In4NP3 in P3m1, (11-20) surface, 4.0 Å film by PBEsol+D3 → ionization potential 5.3 eV
(311) VIr₃ surface in Pm3̄m, no. 221, 6.9 Å film by DFT (LDA) → WF 4.8 eV
Sn₄Ge₄SeTe₇ in P1, no. 1, neutral selenium-on-germanium antisite defect (site 1 of 4), 32-atom cell by B1WC → theoretical largest eigenvalue gap in the neighborhood of the Fermi level 0.268 eV, theoretical E_gap (HOMO-LUMO) 0.000 eV
Cr12IrRh3 in Fm-3 by revTPSS (remark: doubtful: it includes the strain energy of another functional's geometry) → mixing energy relative to Cr₃Ir and Cr₃Rh in the Pm3̄n structure -0.687 meV atom⁻¹
NbRhAl2 in P4/mmm, (110) surface, 8.3 Å film by DFT-HSE06 (remark: doubtful: it includes the strain energy of another functional's geometry) → surface formation energy 2.1 J/m^2
(110) Ta₅Cu surface in C2/m, no. 12, 9.6 Å film by r2SCAN+SOC → WF 3.8 eV
TaTi₃Rh₄Cu₁₆ in P4̄3m, no. 215 by DFT-PBEsol → cell volume per atom 12 Å³ per atom
La₅Ru₃Al₂ in I2₁3, no. 199, neutral missing aluminum atom, 40-atom cell, from the pure elements by PET-OMAD-S (machine-learned potential) → defect formation enthalpy ΔHf 1.9 eV
CsMnBr₃ in P6₃/mmc, no. 194 by r2SCAN+rVV10 (remark: not the ground state) → magnetization M 1.0 μB per atom
SnGeBi₄Te₈, antimony replacing bismuth (site 1 of 2) in a sheet, 12.5% Sb by DFT-HSE06 → theoretical largest eigenvalue gap in the neighborhood of the Fermi level 1.000 eV, theoretical E_gap (HOMO-LUMO) 1.000 eV
Y₃ScRh₄Te₄ in P4̄3m, no. 215 by HSEsol (remark: doubtful: it includes the strain energy of another functional's geometry) → mixing energy relative to ScRhTe and YRhTe in the F4̄3m structure 7.52 meV atom⁻¹
(101̄1) Y₂Ni₂Se surface in R3̄m, no. 166, 13.4 Å film by r2SCAN+rVV10 → magnetization M 0.1 μB per atom
Fe₄Al₃, (001)-oriented film, about 10 Å thick ({100} on the underlying cubic axes), with Ga for the outermost Al by DFT-PBEsol → WF 4.1 eV
(111) VCr surface in Fd3̄m, no. 227, 13.3 Å film by DFT-PBEsol → surface formation energy 3.5 J/m^2
Ba₄CuZn in P4/mmm, no. 123 by DFT-r2SCAN → cell volume per atom 42 Å³ per atom
CoNiCu₂ in P6̄m2, no. 187, zinc replacing copper (next to 6 Cu and 6 Ni), 6.25% Zn by DFT-PBEsol → electronic density of states near the Fermi level (within about 0.4 eV) 0.995 states/eV per atom, DOS spin polarization near EF -37.28 %, total spin moment per cell 13 μ_B, largest local spin magnetic moment μ_spin 1.636 μ_B
Ca2Pt2In in C2/c, (010) surface, 11.3 Å film by DFT-HSE06 → electronic density of states near the Fermi level (within about 0.2 eV) 0.369 states/eV per atom
(110) PtNiGa surface in C2/m, no. 12, 10.2 Å film by DFT-HSE06 → WF 4.9 eV
BaCaAu₁₀ in Pmmm, no. 47, neutral missing gold atom (site 1 of 5), 24-atom cell by DFT-HSE06 → electronic density of states near the Fermi level (within about 0.4 eV) 0.289 states/eV per atom
YNbNi2Sn2 in R3m, Ba substituting for Y, 1 in 4 by optB88-vdW → substitution energy 2.5 eV
(010) Ti₂Pd₃ surface in Cmcm, no. 63, 4.7 Å film by DFT-PBEsol → mean distance to the closest neighbouring atom 2.533 Å, film thickness (nucleus to nucleus) 2.231 Å, separation of the closest pair of atoms 2.521 Å
YScIn₂N₄ in P2₁/m, no. 11, zirconium replacing yttrium, 1 in 4 by DFT-HSE06 → theoretical largest eigenvalue gap in the neighborhood of the Fermi level 2.063 eV, theoretical E_gap (HOMO-LUMO) 0.000 eV
Ba3La2Y2O9 in R3 by HSE06+BSE → 589 nm refractive index with excitonic contributions included 2.073
Zr4SnSe10, neutral Se vacancy (site 1 of 5) in a sheet, 30-atom cell, from the pure elements by DFT-HSE06 (remark: doubtful: it includes the strain energy of another functional's geometry) → defect formation enthalpy ΔHf 2.8 eV
MgPt₆Pd in Fm3̄m, no. 225 by DFT-r2SCAN → electronic density of states near the Fermi level (within about 0.4 eV) 0.942 states/eV per atom
Ru₄BeSn₇ in Cm, no. 8, close pair by DFT-PBEsol (remark: doubtful) → binding energy Eb of the defect pair (negative for attraction) -0.297 eV
PdHg in P2₁3, no. 198 by MS-PBEl (remark: doubtful: it includes the strain energy of another functional's geometry) → ΔEf -0.1 eV atom⁻¹; vs experimental value: PdHg (P4/mmm): formation enthalpy -11.3 kcal/mol
(100) Rb₂CdF₂Cl₂ surface in I4/mmm, no. 139, 4.6 Å film by DFT-HSE06 → surface formation energy 0.2 J/m^2
(110) Ni₃Cu surface in P4/mmm, no. 123, 8.7 Å film by DFT (LDA) (remark: doubtful: it includes the strain energy of another functional's geometry) → surface formation energy 2.7 J/m^2
(100) V₇Mo₂ surface in C2/m, no. 12, 17.9 Å film by r2SCAN+D3(BJ)-ATM → WF 3.8 eV
Y2Zn3Ge in Fmmm, neutral Ge vacancy, 36-atom cell by optPBE-vdW → electronic density of states near the Fermi level (within about 0.4 eV) 0.597 states/eV per atom
BaCu₂P₄ in Fddd, no. 70, oxygen replacing phosphorus, 1 in 24 by GAM (remark: doubtful: it includes the strain energy of another functional's geometry) → substitution energy -1.7 eV